Computed values

According to RPBE, GaHf$_2$ in I4/mcm, #140 (remark: −2.91 eV and −3.11 eV on other faces) has a RPBE adsorption energy of O of -2.847 eV.
At the RPBE level, the (111) surface of Ba3Ge5 in Cmcm shows a RPBE adsorption energy of O of -0.93 eV, an E$_{ads}$ of CO (RPBE) of -0.40 eV and an O adsorption energy minus CO adsorption energy (RPBE) of -0.53 eV.
At the RPBE level, the (001) surface of Pd5HgSe in P4/mmm shows a RPBE adsorption energy of O of 1.664 eV, an E$_{ads}$ of OOH (RPBE) of 4.16 eV and an O adsorption energy minus OOH adsorption energy (RPBE) of -2.50 eV.
According to RPBE, the (101) face of orthorhombic tungsten monophosphide has a RPBE adsorption energy of O of -0.71 eV, an E$_{ads}$ of CO (RPBE) of -1.57 eV and an O adsorption energy minus CO adsorption energy (RPBE) of 0.86 eV.